r2SCAN+rVV10 run on restructured a-SiO2 with OH groups after adsorption of 0.7 HCl molecules per nm², 1.45 nm² cell (remark: from a provisional projection; one patch of a glass that a learned potential made) finished: ICOHP(Cl-H), mean for added Cl bonded to 1 H = -7.62 eV, ICOBI_avg (Cl–H) for added Cl with 1 Cl–H bonds = 0.82